First-principles data

formula, system, functional, remark, result
gaseous TiCl2Br⁺, "singlet, cation of: bromodichlorotitanium", ωB97X-D3(BJ), -, net atomic charge of titanium in the Hirshfeld scheme 0.76 e; Hirshfeld partial charge on each chlorine atom 0.06 e; net atomic charge of bromine in the Hirshfeld scheme 0.13 e
aqueous ligand substitution [CeF5(H2O)]²⁻ + F⁻ → [CeF6]³⁻ + H2O, -, ωB97M-V/SMD//B3LYP-D4 with 12 explicit outer waters, this method missed its lab check; the method's mean absolute error on like measurements is 1.8 log units, common logarithm of the equilibrium binding constant at 25 °C 0.8; ΔG°_rxn(25 °C) -4.3 kJ mol⁻¹
amorphous indium gallium zinc oxide (In:Ga:Zn = 1:4:1 in atomic ratio) with interstitial oxygen, "at a site where it rests at charge 0 as a peroxide ion, with O bonded to Ga at 1.85 Å, and O bonded to Ga at 1.87 Å, Ga at 2.26 Å", hybrid DFT (HSE06), "a learned potential made the glass; not checked against measurements, and a related check on crystals missed; a single hole may be bound too weakly; one site in one model; includes a lasting rearrangement of the glass; a lower form of another sort isn't counted", effective U parameter (correlation energy) -1.13 eV
gaseous SiH2(OH), name: dihydrido(hydroxo)silicon, ωB97M-V without VV10//ωB97X-D3(BJ), not checked against measurements, rotationally averaged electronic polarisability in the static limit 5.56 Å^3
bare Cu(111), "surface Cu atom (bonded to 9 Cu, and to Br of the adsorbate; level with the adsorbate-free surface's top heavy atom; one of 4 alike) beside intact adsorbed AlBr3, coverage 1.14 per nm²", RPBE ΔSCF on r2SCAN+rVV10 geometries, "its lab check passed, but had no case like this", "Cu 2p3/2 BE (vs. E_F, one-point calibration to experiment) 932.57 eV; ΔBE(Cu 2p3/2) vs. the substrate peak -0.24 eV"
amorphous In-Ga-Zn oxide (In:Ga:Zn = 10:1:1), "O atom (bonded to 4 In; 3.18 Å from the defect) at interstitial H (charge -1; as a hydroxyl; nearest metals In at 2.4 Å, In at 2.5 Å, In at 2.6 Å, In at 2.9 Å and In at 3.1 Å)", HSE06 on r2SCAN geometries, "such values missed their lab check; a learned potential made the glass; it may ionize in a larger cell; metals trap two of the electrons, and in HSE06 such forms are almost never as stable as charge +1", ¹⁷O QCC (C_Q) 2.40 MHz
amorphous Al2O3 with 7.2 OH per 100 Å² of surface, "reaction Mo(CO)6 → Mo(CO)5* + CO at a full inhibitor layer of methanesulfonic acid (bound by MeSO3H + OH* → CH3SO3* + H2O; 3.6 per nm²), cell footprint 1.11 nm², gas pressure set to 10 Pa", transition-state theory on HSE06-D3(BJ)//r2SCAN+rVV10, not checked against measurements; an unconfirmed saddle; one patch of a glass that a learned potential made; the slab has a lower form; with estimated vibrations, "log10 of the site-normalized net reaction rate in s⁻¹ at 150 °C, with competing channels neglected -28.5; log10 of the site-normalized net reaction rate in s⁻¹ at 250 °C, with competing channels neglected -22.9; log10 of the site-normalized net reaction rate in s⁻¹ at 350 °C, with competing channels neglected -19.0"
gaseous Ga(OEt)2, name: diethoxogallium, binary-encounter-Bethe (BEB) theory on Hartree-Fock orbitals with an ωB97M-V threshold, not checked against measurements, total electron impact ionisation cross-section at 10 eV 0.181 Å²; total electron impact ionisation cross-section at 12 eV 0.436 Å²; total electron impact ionisation cross-section at 15 eV 1.62 Å²; total electron impact ionisation cross-section at 20 eV 4.84 Å²; total electron impact ionisation cross-section at 30 eV 10.0 Å²; total electron impact ionisation cross-section at 50 eV 14.8 Å²